Ba2HfOS3 (space group Immm) / LDA / reciprocal of the direction-averaged inverse hole effective mass: 0.575 m_0
SrCaMgP2 (space group Cmc21) / r2SCAN+D3(BJ) / reciprocal of the direction-averaged inverse hole effective mass: 0.475 m_0
CaMg2S3 (space group Immm) / PBEsol / reciprocal of the direction-averaged inverse hole effective mass: 0.532 m_0 / modulus of rigidity (Hill average): 46.14 GPa / Young's modulus E in the Hill approximation: 113.7 GPa / Poisson's ratio (Hill): 0.232 / longitudinal sound speed in the polycrystalline material: 7.028 km s⁻¹
NaLiTiTeO6 (space group R3) / rMS-RPBEl / reciprocal of the direction-averaged inverse hole effective mass: 3.919 m_0
CsKNa2Mg4Bi4 (space group I4mm) / r²SCAN / reciprocal of the direction-averaged inverse hole effective mass: 0.451 m_0 / energy relative to the composition-weighted average of KNaMg2Bi2 and CsNaMg2Bi2 in their P4mm forms: 10.63 meV atom⁻¹
In2TeS (space group Pmn21) / rMS-RPBEl / reciprocal of the direction-averaged inverse hole effective mass: 0.451 m_0
Mo4S5Se2Te (space group Pm), free-standing 2D crystal, 3 layers / r2SCAN+D3(BJ) / reciprocal of the direction-averaged inverse hole effective mass: 1.362 m_0
Pt2S3Se (space group C2/m) / OFR2 (remark: doubtful) / reciprocal of the direction-averaged inverse hole effective mass: 0.965 m_0
Mg2Zn3S3Te2 (space group R3m) / r2SCAN+SOC / reciprocal of the direction-averaged inverse hole effective mass: 0.299 m_0
Zn2SiGeP3Sb (space group P1) / r2SCAN+rVV10 / reciprocal of the direction-averaged inverse hole effective mass: 0.215 m_0
Y2CI2 (space group R-3m), sheet, 1 layer / rVV10 / reciprocal of the direction-averaged inverse hole effective mass: 0.349 m_0
spinel zinc gallium oxide (space group Fd-3m) / HSE06 / reciprocal of the direction-averaged inverse hole effective mass: 1.489 m_0
BeZn3Se2S2 (space group Cmm2) / AM05+U / reciprocal of the direction-averaged inverse hole effective mass: 0.430 m_0 / modulus of rigidity (Hill average): 38.40 GPa / Young's modulus E in the Hill approximation: 98.00 GPa / frequency of the highest optical mode at Γ in the computed cell: 487.9 cm-1 / energy relative to the composition-weighted average of BeZn3Se4 and BeZn3S4 in their P-43m forms: 12.00 meV atom⁻¹ / Poisson's ratio (Hill): 0.276
calcium aluminum silicon nitride (space group P21) / PBEsol / reciprocal of the direction-averaged inverse hole effective mass: 1.814 m_0 / modulus of rigidity (Hill average): 92.58 GPa / Young's modulus E in the Hill approximation: 236.1 GPa / Poisson's ratio (Hill): 0.275 / longitudinal sound speed in the polycrystalline material: 9.584 km s⁻¹
InAlS2 (space group P-1) / PBEsol / reciprocal of the direction-averaged inverse hole effective mass: 0.493 m_0 / modulus of rigidity (Hill average): 11.51 GPa / Young's modulus E in the Hill approximation: 29.83 GPa / Poisson's ratio (Hill): 0.296 / longitudinal sound speed in the polycrystalline material: 3.280 km s⁻¹ / polycrystalline transverse sound velocity: 1.765 km s⁻¹
silver orthothioarsenite (space group R3c) / PBEsol / reciprocal of the direction-averaged inverse hole effective mass: 0.478 m_0
In3GaSe2S2 (space group Cm) / LDA (remark: doubtful: it relaxed to a cell whose proportions differ from the given one's by over 8%) / reciprocal of the direction-averaged inverse hole effective mass: 0.267 m_0
ZrBrCl (space group R3m) / rVV10 / reciprocal of the direction-averaged inverse hole effective mass: 0.684 m_0
LaLu5Nb2O14 (space group C2/m) / r²SCAN / reciprocal of the direction-averaged inverse hole effective mass: 2.147 m_0
Na2CdSTe (space group P3m1) / PBEsol / reciprocal of the direction-averaged inverse hole effective mass: 0.326 m_0 / modulus of rigidity (Hill average): 13.97 GPa / Young's modulus E in the Hill approximation: 35.94 GPa / elastic modulus C11: 55.70 GPa / elastic modulus C12: 27.95 GPa
Ba4HfSn3O12 (space group R-3m) / PBEsol / reciprocal of the direction-averaged inverse hole effective mass: 1.620 m_0
YInI6 (space group C2) / MS1 / reciprocal of the direction-averaged inverse hole effective mass: 1.261 m_0
GaAlSe3 (space group C2/m) / rev-vdW-DF2 / reciprocal of the direction-averaged inverse hole effective mass: 0.888 m_0
Mg2SiGeO6 (space group Cm) / PBEsol (remark: doubtful) / reciprocal of the direction-averaged inverse hole effective mass: 1.456 m_0
Al2Te2Se (space group I41md) / PBEsol / reciprocal of the direction-averaged inverse hole effective mass: 0.339 m_0 / elastic modulus C11: 59.75 GPa / elastic modulus C12: 12.91 GPa / elastic modulus C13: 5.94 GPa / elastic modulus C33: 31.12 GPa / elastic modulus C44: 12.70 GPa
Tl2TaSBr5 (space group I4mm) / PBEsol (remark: doubtful) / reciprocal of the direction-averaged inverse hole effective mass: 1.241 m_0
CeTi2O6 (space group P-31m) / LDA+U / reciprocal of the direction-averaged inverse hole effective mass: 2.714 m_0
CsCuCdSe2 (space group Cmme) / r2SCAN+rVV10 / reciprocal of the direction-averaged inverse hole effective mass: 1.188 m_0
Mo4TeS7 (space group R3m) / rev-vdW-DF2 / reciprocal of the direction-averaged inverse hole effective mass: 0.933 m_0 / energy relative to the composition-weighted average of MoS2 and MoTe2 in their R3m forms: 11.48 meV atom⁻¹
CaMg2CdTe2Se2 (space group I4/mmm) / r²SCAN / reciprocal of the direction-averaged inverse hole effective mass: 0.734 m_0 / modulus of rigidity (Hill average): 32.04 GPa / Young's modulus E in the Hill approximation: 80.36 GPa / elastic modulus C11: 101.6 GPa / elastic modulus C12: 30.29 GPa / elastic modulus C13: 31.19 GPa
Cd4SeTe3 (space group Amm2) / LDA / reciprocal of the direction-averaged inverse hole effective mass: 0.134 m_0
BaSrTi2O6 (space group R3m) / PBEsol (remark: doubtful) / reciprocal of the direction-averaged inverse hole effective mass: 1.355 m_0